First-principles data

| compound | system | method | remark | result |
|---|---|---|---|---|
| metal-insulator-metal stack (monoclinic HfO2(010), W(110) electrodes, O excess of 5.6 atoms/nm²) | O vacancy (1.8 Å into the monoclinic HfO2(010) from the electrode's outer plane; nearest its centre are W at 2.0 Å, Hf at 2.0 Å and Hf at 2.2 Å) in a stack | PBEsol on r2SCAN geometries | atoms' shifts narrowly missed their lab check; one small model of the interface | defect-induced initial-state O 1s CLS of a single atom at 3.4 Å from the centre of the defect -0.74 eV; defect-induced initial-state O 1s CLS of a single atom at 3.6 Å from the centre of the defect -0.30 eV; defect-induced initial-state W 4f CLS of a single atom at 3.7 Å from the centre of the defect -0.08 eV; defect-induced initial-state O 1s CLS of a single atom at 3.7 Å from the centre of the defect 0.00 eV; defect-induced initial-state Hf 4f CLS of a single atom at 3.8 Å from the centre of the defect -0.08 eV |
| amorphous Al2O3 on amorphous In3GaZn2O8 | O vacancy with added N (charge +1; 7.0 Å into the amorphous In3GaZn2O8 from the interface; nearest its centre are N at 0.0 Å, O at 1.5 Å and In at 2.2 Å) in a stack | PBEsol on HSE06 geometries | atoms' shifts narrowly missed their lab check; one small model of the interface; includes a wider rearrangement of the stack | defect-induced initial-state O 1s CLS of a single atom at 1.5 Å from the centre of the defect 1.98 eV; defect-induced initial-state In 3d binding-energy shift averaged over 2 atoms 2.2 Å from the defect center (lower-valued of 2 site types at that distance) 0.07 eV; defect-induced initial-state In 3d binding-energy shift for one atom 2.2 Å from the defect center (higher-valued of 2 site types at that distance) 0.46 eV; defect-induced initial-state O 1s CLS of a single atom at 2.8 Å from the centre of the defect -0.10 eV; defect-induced initial-state O 1s CLS of a single atom at 2.9 Å from the centre of the defect -0.04 eV; defect-induced initial-state O 1s CLS of a single atom at 3.0 Å from the centre of the defect 0.69 eV |
| O-enriched TiN(001)/monoclinic HfO2(010)/TiN(001) heterostructure (O excess of 3.7 nm⁻²) | H on O's site (2.0 Å into the monoclinic HfO2(010) from the electrode's outer plane; nearest its centre are H at 0.0 Å, Ti at 2.1 Å and Hf at 2.2 Å) in a stack | PBEsol on r2SCAN geometries | atoms' shifts narrowly missed their lab check; one small model of the interface | defect-induced O 1s core-level binding energy shift (initial-state approximation, single atom at 3.1 Å from the defect centre, lower-valued of 2 groups there) -0.08 eV; defect-induced initial-state O 1s binding-energy shift for one atom 3.1 Å from the defect center (higher-valued of 2 site types at that distance) 0.01 eV; defect-induced initial-state Ti 2p CLS of a single atom at 3.2 Å from the centre of the defect -0.01 eV |
| Al2O3-on-Al0.25Ga0.75N heterostructure with (0001) substrate orientation | interstitial H (charge +1; 0.7 Å into the amorphous Al2O3 from the interface at the Ga face (0001) of Al0.25Ga0.75N; nearest its centre are H at 0.0 Å, H at 0.8 Å and O at 2.2 Å) in a stack | PBEsol on HSE06 geometries | atoms' shifts narrowly missed their lab check; one small model of the interface; the glass has partly ordered; a bond of the stack has broken | defect-induced initial-state O 1s CLS of a single atom at 2.2 Å from the centre of the defect 0.37 eV; defect-induced initial-state Ga 2p CLS of a single atom at 2.3 Å from the centre of the defect 1.45 eV; defect-induced initial-state N 1s CLS of a single atom at 2.6 Å from the centre of the defect 0.73 eV; defect-induced initial-state Al 2p CLS of a single atom at 2.6 Å from the centre of the defect 0.41 eV; defect-induced initial-state O 1s CLS of a single atom at 2.7 Å from the centre of the defect 0.47 eV; defect-induced initial-state O 1s CLS of a single atom at 2.9 Å from the centre of the defect 0.27 eV |